Calculated properties

| crystal | symmetry | system | theory | remark | result |
|---|---|---|---|---|---|
| NaHg₃ | Pm3̄m | - | LDA (VWN) | - | density of states within about 0.2 eV of the Fermi level 0.314 states/eV per atom |
| PtNiGe₂ | Pmn2₁ | - | LDA | - | density of states within about 0.2 eV of the Fermi level 0.306 states/eV per atom |
| cubic CdTiO₃ | - | - | LDA (VWN) | doubtful | density of states within about 0.2 eV of the Fermi level 0.030 states/eV per atom |
| Ba₂CuMoSe₆ | I4/m | - | AM05 | - | density of states within about 0.2 eV of the Fermi level 0.468 states/eV per atom; spin polarisation near the Fermi level 81.01 %; largest spin moment on one atom 1.085 μB |
| RuCu | Pm3̄m | - | PBEsol | - | density of states within about 0.2 eV of the Fermi level 1.188 states/eV per atom; mean Fermi velocity 3.936 10⁵ m/s |
| LaIrP | I4₁md | -2.25% equibiaxial strain in (110) | optB88-vdW | - | density of states within about 0.2 eV of the Fermi level 0.667 states/eV per atom |
| Ta₂TiSi₆ | C222 | -1% [010] uniaxial strain | PBE | - | density of states within about 0.2 eV of the Fermi level 0.232 states/eV per atom |
| In₂Ga₂SeTe₃ | Pmm2 | - | PBE | - | density of states within about 0.2 eV of the Fermi level 0.419 states/eV per atom |
| Hf₂Zr₂CN₃ | Imm2 | +2% equibiaxial strain in (010) | PBEsol | - | density of states within about 0.2 eV of the Fermi level 0.271 states/eV per atom; energy relative to the unstrained cell 17.71 meV/atom; mean in-plane stress, positive in tension 11.58 GPa |
| Ta₂NbCN₂ | Pm | cell parameters taken from Ta₂VCN₂ | rSCAN | - | density of states within about 0.2 eV of the Fermi level 0.205 states/eV per atom |
| WMoN₂ | Pmc2₁ | -0.8% equibiaxial strain in (010) | WC | - | density of states within about 0.2 eV of the Fermi level 0.413 states/eV per atom; energy relative to the unstrained cell 2.933 meV/atom; mean in-plane stress, positive in tension -5.996 GPa |
| CsCl-type TaRu | - | - | PBE | - | density of states within about 0.2 eV of the Fermi level 1.537 states/eV per atom; mean Fermi velocity 3.215 10⁵ m/s |
| ZrTiSi₄ | Amm2 | +3% equibiaxial strain in (001), other strain components zero | r2SCAN | - | density of states within about 0.2 eV of the Fermi level 0.240 states/eV per atom |
| rock-salt InP | Fm-3m | - | PBEsol+SOC | - | density of states within about 0.2 eV of the Fermi level 0.558 states/eV per atom |
| CoNiGeSi | Pmm2 | +0.8% uniaxial strain along [001] | WC | - | density of states within about 0.2 eV of the Fermi level 0.524 states/eV per atom; mean Fermi velocity 3.125 10⁵ m/s |
| cubic perovskite SrNbO₃ | - | -0.5% [110] uniaxial strain | WC | doubtful | density of states within about 0.2 eV of the Fermi level 0.247 states/eV per atom |
| GeGa₂Te₄ | I4̄m2 | - | PBEsol | - | density of states within about 0.2 eV of the Fermi level 0.570 states/eV per atom |
| fcc Ga | - | - | PBE+D3 | - | density of states within about 0.2 eV of the Fermi level 0.410 states/eV per atom; energy relative to the Cmce structure 15.37 meV/atom |
| Cd3BN3 | P4/mmm | +2% uniaxial strain along [100], other dimensions held | r2SCAN | - | density of states within about 0.2 eV of the Fermi level 0.080 states/eV per atom; energy relative to the unstrained cell 3.345 meV/atom; uniaxial stress, positive in tension 3.931 GPa |
| WS3 | Pm-3m | - | PBE | - | density of states within about 0.2 eV of the Fermi level 0.643 states/eV per atom |
| Pd3Ag3Sn2 | Pmm2 | -0.8% biaxial strain in the (100) plane | PBEsol | - | density of states within about 0.2 eV of the Fermi level 0.397 states/eV per atom; energy relative to the unstrained cell 1.171 meV/atom; mean in-plane stress, positive in tension -1.509 GPa |
| rhombohedral Sb | R-3m | +0.5% biaxial strain in the (0001) plane | r2SCAN+D4 | doubtful: the k-mesh, or the interpolation on it, may be too coarse | density of states within about 0.2 eV of the Fermi level 0.066 states/eV per atom |
| Fe₃Co₂ | C2/m | +1% equibiaxial strain in (010) | PBE | - | density of states within about 0.2 eV of the Fermi level 0.644 states/eV per atom; spin polarisation near the Fermi level -54.60 %; largest spin moment on one atom 2.627 μB; energy relative to the unstrained cell 1.557 meV/atom; mean in-plane stress, positive in tension 2.526 GPa |
| ZrMoCN | P3m1 | +3% [0001] uniaxial strain | PBEsol | - | density of states within about 0.2 eV of the Fermi level 0.629 states/eV per atom; mean Fermi velocity 3.382 10⁵ m/s; energy relative to the unstrained cell 10.93 meV/atom; uniaxial stress, positive in tension 11.18 GPa |
| TaSnSe4 | P2/m | - | LDA | - | density of states within about 0.2 eV of the Fermi level 0.435 states/eV per atom |
| Ir₄SiGe₃ | Pm | - | rSCAN | - | density of states within about 0.2 eV of the Fermi level 0.488 states/eV per atom |
| BaCaPd4Sb4 | I4/mmm | - | PBEsol | - | density of states within about 0.2 eV of the Fermi level 0.378 states/eV per atom |
| SnGe₆Pb | Pm | - | r2SCAN | doubtful | density of states within about 0.2 eV of the Fermi level 0.074 states/eV per atom |
| TiMoPt₃Co₃ | P4̄m2 | cell parameters taken from TiMoRu₃Co₃ | revTPSS | - | density of states within about 0.2 eV of the Fermi level 0.677 states/eV per atom; spin polarisation near the Fermi level -14.37 %; largest spin moment on one atom 0.828 μB |
| Fe₂CoPt₂Ir₃ | Pmm2 | - | PW91 | - | density of states within about 0.2 eV of the Fermi level 1.033 states/eV per atom; spin polarisation near the Fermi level 9.23 %; largest spin moment on one atom 2.871 μB |
| SrPbRu₂O₆ | I4̄2m | - | vdW-DF-cx | - | density of states within about 0.2 eV of the Fermi level 0.611 states/eV per atom; spin polarisation near the Fermi level -24.79 %; largest spin moment on one atom 1.003 μB |
| HfRhGe | P6̄2m | +3% equibiaxial strain in (101̄0), other strain components zero | r2SCAN | - | density of states within about 0.2 eV of the Fermi level 0.552 states/eV per atom; energy relative to the unstrained cell 36.19 meV/atom; mean in-plane stress, positive in tension 11.21 GPa |